{"compound": "C14H17NO2", "space_group": "No. 4", "method": "r²SCAN+rVV10", "electron effective mass for density of states calculations [m_e]": 4.6, "N_C (300 K) [cm^-3]": 2.5e+20, "splitting between the lowest and second-lowest conduction bands [eV]": 0.04, "hole effective mass m_p* [m_e]": 5.8, "hole density-of-states effective mass [m_e]": 8.4, "N_V (300 K) [cm^-3]": 6.2e+20}
{"compound": "C14H10Br2HgN4S2", "space_group": "No. 15", "method": "r²SCAN+rVV10", "electron effective mass for density of states calculations [m_e]": 6.1, "N_C (300 K) [cm^-3]": 3.8e+20, "splitting between the lowest and second-lowest conduction bands [eV]": 0.00, "hole effective mass m_p* [m_e]": 3.6, "hole density-of-states effective mass [m_e]": 4.9, "N_V (300 K) [cm^-3]": 2.7e+20}
{"compound": "SrCaSn2Te4", "space_group": "P2/m", "method": "r²SCAN+rVV10", "electron effective mass for density of states calculations [m_e]": 0.36, "N_C (300 K) [cm^-3]": 5.5e+18, "splitting between the lowest and second-lowest conduction bands [eV]": 0.26, "hole effective mass m_p* [m_e]": 0.33, "hole density-of-states effective mass [m_e]": 0.30, "N_V (300 K) [cm^-3]": 4.1e+18}
{"compound": "CeFe3(BO3)4", "space_group": "R32", "method": "r²SCAN+U", "electron effective mass for density of states calculations [m_e]": 21, "N_C (300 K) [cm^-3]": 2.5e+21, "energy separation to the next conduction band of the same spin [eV]": 0.00, "hole density-of-states effective mass [m_e]": 27, "N_V (300 K) [cm^-3]": 3.6e+21, "spacing between the uppermost valence band and the next one of like spin [eV]": 1.82}
{"compound": "Mn2Ti3Nb(PO4)6", "space_group": "No. 146", "method": "r²SCAN+U", "electron effective mass for density of states calculations [m_e]": 18, "N_C (300 K) [cm^-3]": 2e+21, "energy separation to the next conduction band of the same spin [eV]": 0.18, "hole effective mass m_p* [m_e]": 21, "hole density-of-states effective mass [m_e]": 9.1, "N_V (300 K) [cm^-3]": 6.9e+20}
{"compound": "LiErSe2", "space_group": "No. 166", "method": "DFT-r2SCAN", "electron effective mass for density of states calculations [m_e]": 1.2, "N_C (300 K) [cm^-3]": 3.1e+19, "splitting between the lowest and second-lowest conduction bands [eV]": 2.53, "hole effective mass m_p* [m_e]": 0.78, "hole density-of-states effective mass [m_e]": 2.2, "N_V (300 K) [cm^-3]": 8.4e+19}
{"compound": "GaMo4Te4Se4", "space_group": "No. 216", "method": "DFT-r2SCAN", "electron effective mass for density of states calculations [m_e]": 10, "N_C (300 K) [cm^-3]": 8.4e+20, "energy separation to the next conduction band of the same spin [eV]": 0.66, "energy separation to the opposite-spin conduction band minimum [eV]": 0.73, "hole effective mass m_p* [m_e]": 3.5, "hole density-of-states effective mass [m_e]": 2.4}
{"compound": "Ce2Br5", "space_group": "No. 11", "method": "r²SCAN+U", "electron effective mass for density of states calculations [m_e]": 15, "N_C (300 K) [cm^-3]": 1.4e+21, "energy separation to the next conduction band of the same spin [eV]": 0.00, "energy separation to the opposite-spin conduction band minimum [eV]": 0.35, "hole effective mass m_p* [m_e]": 4.7, "hole density-of-states effective mass [m_e]": 2.7}